r2SCAN + SOC predicts that Au3 Cs1 P2 Rb2 (R3̄m) has a valence-band spin splitting Δ_v of 0.00 meV, a valence-band spin-splitting coefficient α of 0.00 eV Å, a conduction-band spin splitting of 0.00 meV and a spin-splitting parameter α of the conduction band of 0.00 eV Å.
r2SCAN meta-GGA predicts that Al1 Ti1 Zn2 (P4/mmm) has an ω_p of 4.68 eV, an rms Fermi velocity ⟨v_F²⟩^(1/2) of 5.89 ×10⁵ m/s, a bulk resistivity × electron mean free path of 14.3 ×10⁻¹⁶ Ω m², a min. plasma freq. of 4.23 eV, a largest intraband plasma frequency of 4.89 eV and a ρ_0λ along the best axis of 13.0 ×10⁻¹⁶ Ω m².